DFT results

r²SCAN predicts that AlN (space group I-43d) has a B_0 of 211 GPa. As measured, AlN (P63mc) has a bulk modulus of 205 GPa.

r²SCAN predicts that MgGe(101) (space group P4/mmm) has a WF of 4.1 eV.

r²SCAN predicts that Pt3Al5Ge (space group P3m1) has a density ρ of 8.53 g/cc, a decomposition energy (negative if stable) of 47 meV per atom, an atomisation energy per atom of 5.20 eV/atom and a N(E_F) of 0.34 per eV per atom.

r²SCAN gives BaNiTe2 (space group Cmcm) a shear modulus of elasticity of 15 GPa and a tensile modulus of 38 GPa.

r²SCAN gives Sc5CS4 (space group I4/m) a 300 K resistivity of 8-nm-wide square nanowires from r2SCAN, corrected for spin-orbit interaction where applicable of 32.8 μΩ cm, an electron transport relaxation time τ_tr at 300 K (Drude model, r2SCAN, incl. any SOC correction) of 9.4 fs, a resistivity due to phonon scattering at 77 K, calculated with Ziman's formula of 2.69 μΩ cm, an unscreened free-carrier plasma energy (r2SCAN meta-GGA, any SOC correction included) of 4.59 eV, a (1/ρ)(dρ/dT) of the phonon-limited resistivity at 300 K in r2SCAN with any SOC correction of 0.398 % per K and a maximum-to-minimum directional resistivity ratio from r2SCAN with any spin-orbit coupling correction of 1.10.

r²SCAN gives the (213) surface of Nb5Si3 (space group I4/mcm) a WF of 4.1 eV.

r²SCAN+rVV10 predicts that ordered K1.5Na0.5Sn2O3 (space group R3) has a mean atomic volume of 19 Å^3/atom.

DFT-LDA gives Sb2O3 (space group Iba2) an E_f of -1.5 eV/atom. Experimentally, Sb4O6 (solid I) has a formation enthalpy of -1417.1 kJ/mol (298 K).

G₀W₀@r²SCAN (with r²SCAN's spin-orbit coupling added) predicts that ZnSiSb2 (space group I-42d) has a calculated spin-orbit-corrected G0W0 minimum direct gap of 1.24 eV and a calculated difference between the direct and fundamental band gaps (G0W0+SOC) of 0.18 eV.

r²SCAN+U gives NaBi2NbO6(100) (space group Pa-3) a γ_surf of 0.7 J m⁻².

r²SCAN0 gives LuY(BO3)2 (space group R-3) a total magnetic moment per atom of 0.0 μB per atom.

r²SCAN gives PON (space group Cc) a density ρ of 2.88 g/cc, a decomposition energy (negative if stable) of 30 meV per atom and an atomisation energy per atom of 4.91 eV/atom.